additional yttrium atom in the amorphous Ni50Ta50 matrix, relaxed from the largest voids, mean over sites / r2SCAN (remark: not checked against measurements; a learned potential made the glass; other atoms move most in some hops) / E_sol at the saddle point of the easiest hop, referenced to bulk Y 3.63 eV
wurtzite GaN (P63mc), Al on Ga's site next to P on N's site, net spin 1 μB at charge +1 and 0 μB at charge 0 / HSE06 (remark: the pair isn't bound at some charges; from an extrapolated curve; such barriers missed their lab check, and real ones can be far lower) / classical h⁺ capture barrier (CCD curve crossing, q_initial = 0) 0.02 eV / Marcus barrier for hole capture in charge state 0 0.03 eV
gas-phase reaction Ru(C2H5)Cp(CO)2 + SiCl(OSiH3)3 → RuCpCl(CO)2 + Si(OSiH3)3(CH2CH3), second reactant: a molecular model of a chloride; surface modeled: silica / transition-state theory with Eckart tunneling on ωB97M-V//ωB97X-D3(BJ) (remark: not checked against measurements) / log10 of the bimolecular rate constant in cm³/(molecule·s) at 100 °C (high-pressure limit) -41.0 / log10 of the bimolecular rate constant in cm³/(molecule·s) at 200 °C (high-pressure limit) -36.0 / log10 of the bimolecular rate constant in cm³/(molecule·s) at 300 °C (high-pressure limit) -32.7 / log10 of the bimolecular rate constant in cm³/(molecule·s) at 400 °C (high-pressure limit) -30.3
non-crystalline Ga-Zn oxide of metal composition Ga:Zn = 1:5, O atom (bonded to 4 Zn; 3.48 Å from the defect) at interstitial H (charge -1; as a hydroxyl; nearest metals Zn at 2.5 Å, Zn at 2.5 Å, Zn at 2.6 Å, Zn at 2.6 Å and Zn at 2.9 Å) / LAK on r2SCAN geometries (remark: such values missed their lab check; a learned potential made the glass; it may ionize in a larger cell; metals trap two of the electrons, and in HSE06 such forms are almost never as stable as charge +1; includes a lasting rearrangement of the glass) / ¹⁷O C_Q -3.09 MHz
bare rutile TiO2(110), ordered monolayer of the alcohol C8H18O (R-OH → RO* + H*, R = octyl, H* on a surface anion), 3.49 molecules per nm², 2 per cell / BEEF-vdW on rev-vdW-DF2 geometries (remark: not checked against measurements; sensitive to the slab's thickness; protons moved, so the layer isn't quite the equation's product) / reaction energy per molecule relative to the uncoated surface and gas-phase molecules (negative = favorable) -1.29 eV
gaseous ZnEt2(NCMe), name: (acetonitrile)diethylzinc / binary-encounter-Bethe (BEB) theory on G0W0 levels//ωB97X-D3(BJ) (remark: not checked against measurements) / electron-impact ionization rate constant (Maxwellian EEDF, Te = 2 eV) 7.6e-16 m³/s / electron-impact ionization rate constant (Maxwellian EEDF, Te = 3 eV) 5.2e-15 m³/s / electron-impact ionization rate constant (Maxwellian EEDF, Te = 5 eV) 3.1e-14 m³/s / electron-impact ionization rate constant (Maxwellian EEDF, Te = 10 eV) 1.6e-13 m³/s
pristine β-Si3N4(0001), Sn atom (bonded to 4 N, and to N of the surface) of intact adsorbed Sn(NMe2)4, coverage 0.67 per nm² / r2SCAN ΔSCF on r2SCAN+rVV10 geometries (remark: its lab check passed, but had no case like this; the surface is metastable, as it has a lower form; its calibration, in a metal, may not carry over; less sure, as electrons probably drifted into a level that the hole pulls down) / Sn 3d5/2 core ionization energy (relative to the vacuum level of the surface with no adsorbate, calibrated using one experimental peak) 492.70 eV
w-AlN, zinc-magnesium pair (ZnAl–MgAl), charge -1, spin 1/2, about Cs symmetry / PBEsol on HSE06 geometries / total aluminum spin population 0.02 electrons / total magnesium spin population 0.01 electrons / total nitrogen spin population 0.91 electrons / total zinc spin population 0.07 electrons